Computed values

HSE06 (on a learned potential's structures, which DFT didn't relax again where its forces were small, with any size correction from that potential's own relaxations, and in HSE06's lattice) gives orthorhombic perovskite LaMnO₃ (remark: here with no correction for the supercell's size) a HSE06-calculated migration energy E_m of Cu_i along the easiest route of 1.23 eV. a search for hops corrected in HSE06 (with a learned potential, which alone relaxed some or all structures) gives orthorhombic ScBO₃ (Pnma) a HSE06-calculated migration energy E_m of Cu_i along the easiest route of 1.20 eV. HSE06 (on a learned potential's structures, which DFT didn't relax again where its forces were small, with any size correction from that potential's own relaxations, and in HSE06's lattice) gives orthorhombic SrTi₂O₄ (Cmcm) (ion: Cu, by: interstitial, directions: 1) a HSE06-calculated migration energy E_m of Cu_i along the easiest route of 2.49 eV. a search for hops corrected in HSE06 (with a learned potential, which alone relaxed some or all structures) predicts that Ga3AlN4 (P-43m) (ion: Cu, by: interstitial, directions: 1) has a HSE06-calculated migration energy E_m of Cu_i along the easiest route of 1.64 eV. a search for hops corrected in HSE06 (with a learned potential, which alone relaxed some or all structures) gives orthorhombic BaY₂O₄ (Pnma) (ion: Cu, by: interstitial, directions: 1) a HSE06-calculated migration energy E_m of Cu_i along the easiest route of 0.82 eV. a search for hops corrected in HSE06 (with a learned potential, which alone relaxed some or all structures) predicts that cubic Ba₃Sc₂Te₂O₁₂ (Pn3̄m) (ion: Cu, by: interstitial, directions: 1) has a HSE06-calculated migration energy E_m of Cu_i along the easiest route of 3.94 eV. a search for hops corrected in HSE06 (with a learned potential, which alone relaxed some or all structures) predicts that monoclinic Cd₂Mn₃O₈ (C2/m) (remark: here with no correction for the supercell's size) has a HSE06-calculated migration energy E_m of Cu_i along the easiest route of 0.34 eV. HSE06 (on a learned potential's structures, which DFT didn't relax again where its forces were small, with any size correction from that potential's own relaxations, and in HSE06's lattice) predicts that tetragonal Ca₅Mg₄V₆O₂₄ (I4₁22) (ion: Cu, by: interstitial, directions: 1) has a HSE06-calculated migration energy E_m of Cu_i along the easiest route of 2.90 eV.